Computed values

Calculations on Yb3ZrF10 in Cmcm with PBE0 yield an energy of formation of -3.92 eV/atom.
With r2SCAN meta-GGA, we obtain for monoclinic LaLu₃S₆ in P2₁/m, no. 11 an energy of formation of -2.39 eV/atom.
With HSE06 hybrid DFT, we obtain for monoclinic BCaHO₃ in P2₁, no. 4 an energy of formation of -2.48 eV/atom.
Calculations on CrNi6As in Fm-3m with GGA-PBE yield an energy of formation of -0.06 eV/atom.
Calculations on trigonal Al₄KLaSi₄ in P-3m1, no. 164 with r2SCAN meta-GGA yield an energy of formation of -0.28 eV/atom.
With r2SCAN meta-GGA, we obtain for triclinic BaBeS₆Sn₂ in P1, no. 1 an energy of formation of -1.01 eV/atom.
Calculations on rhombohedral B₂Co₇Ta₃ in R-3m, no. 166 with GGA-PBE yield an energy of formation of -0.35 eV/atom.
Calculations on hexagonal InLaPt in P-62m, no. 189 with r2SCAN meta-GGA yield an energy of formation of -1.10 eV/atom.